DFT results

Crystal & Symmetry & Theory & Remark & Highest-frequency Γ mode without LO–TO splitting [1/cm] \\
\hline
Ta$_{2}$WCu & P4/mmm & PBEsol & without LO-TO splitting & 196 \\
Ag2RhBr6 & P-31m & rVV10 & without LO-TO splitting & 226 \\
Y$_{5}$RhAu$_{4}$ & P4/mmm & PBEsol & without LO-TO splitting & 194 \\
Ca$_{2}$Pd$_{3}$Sb$_{2}$ & C2/m & PBEsol & without LO-TO splitting & 220 \\
SrScCuTe3 & P21/m & PET-OMAD-S (machine-learned potential) & without LO-TO splitting & 235 \\
Ta$_{2}$Ni$_{3}$ & P4/nmm & EAM (force field) & doubtful: it relaxed to a cell whose proportions differ from the given one's by over 8%; without LO-TO splitting & 251 \\
NbV$_{4}$Pt$_{5}$ & P4/mmm & PBEsol & without LO-TO splitting & 309 \\
CaIn2Ir4Ge4 & I-42m & PET-OMAD-S (machine-learned potential) & without LO-TO splitting & 303 \\
SrMn$_{2}$C$_{2}$ & I4/mmm & SevenNet-l3i5 (machine-learned potential) & without LO-TO splitting & 529 \\
Zr$_{4}$CoAg & P4/mcc & PBEsol & without LO-TO splitting & 236 \\
Hf$_{2}$NbVN$_{4}$ & Cm & SevenNet-l3i5 (machine-learned potential) & without LO-TO splitting & 570 \\
Ir$_{4}$CoAl$_{5}$ & P4/mmm & PBEsol & without LO-TO splitting & 450 \\
Ir$_{2}$Zn$_{2}$B & P4/mbm & PBEsol & without LO-TO splitting & 645 \\
RhPt$_{8}$Al$_{2}$ & C2/m & PET-OMat-S (machine-learned potential) & without LO-TO splitting & 304 \\
Ru$_{4}$AuAl$_{5}$ & P4/mmm & PET-OMat-S (machine-learned potential) & without LO-TO splitting & 359 \\
Mn$_{2}$FeCo & I4/mmm & MEAM (force field) & without LO-TO splitting & 228 \\
Ti$_{3}$Au$_{5}$ & P4/mmm & MACE-MPA-0 (machine-learned potential) & without LO-TO splitting & 214 \\
HfAuN & I4/mmm & MACE-MPA-0 (machine-learned potential) & without LO-TO splitting & 568 \\
LaNi4Si2 & I4/mcm & PET-OMat-S (machine-learned potential) & without LO-TO splitting & 435 \\
Ti$_{4}$GaC$_{2}$S & P$\bar{6}$m2 & PET-OMAD-S (machine-learned potential) & without LO-TO splitting & 634 \\
MgLaPd$_{2}$Zn & I$\bar{4}$m2 & PBEsol & without LO-TO splitting & 264 \\
Mg$_{5}$Pd$_{6}$Sn & P2/m & PBEsol & without LO-TO splitting & 292 \\
Mn2VS4 & C2/m & SevenNet-l3i5 (machine-learned potential) & without LO-TO splitting & 317 \\
Sc4STe5 & C2/m & PET-OMAD-S (machine-learned potential) & without LO-TO splitting & 271 \\